First-principles data

Experimentally, PtIn2 (Fm-3m) has a density of 10.94 g/cm³ (damiaoite, given as specific gravity). PtIn2 in Fm-3m was studied in r²SCAN, where its mass density equals 10.74 g/cm3, its ΔE vs. competing phases equals -51 meV/atom, its cohesive energy per atom equals 4.09 eV atom⁻¹ and its electronic density of states at the Fermi level N(E_F) equals 0.37 per eV per atom.